Calculated properties

Within r2SCAN, C1 N5 V7 W1 (Amm2) (+5.4% shear strain between [100] and [010]) is found to have a mean distance to the closest neighbouring atom of 1.977 Å, a minimum distance from C to its nearest neighbors of 1.878 Å and a distance from carbon to the furthest atom in its first coordination sphere of 2.096 Å. YScAlInN4 (Cm) was studied in r2SCAN, where its hole eff. mass (directional harmonic avg.) equals 0.682 m_0.